Computed values

## substitutional B on the W site in amorphous W2C, site average
DFT-r2SCAN results
remark: not checked against measurements; a learned potential made the glass; some hops differ from the host atom's; only 1 site gave a value; sites were chosen for an easy hop of the host's atom
binding energy to a neighboring W vacancy (positive = attractive): -1.29 eV
vacancy-hop activation energy relative to W self-diffusion (migration barrier difference minus binding energy): 1.72 eV

## substitutional Zn on the W site in amorphous W64B20N16, site average
DFT-r2SCAN results
remark: not checked against measurements; a learned potential made the glass; only 1 site gave a value; sites were chosen for an easy hop of the host's atom
binding energy to a neighboring W vacancy (positive = attractive): 0.46 eV
migration barrier into a neighboring W vacancy: 0.17 eV
vacancy-hop activation energy relative to W self-diffusion (migration barrier difference minus binding energy): -1.30 eV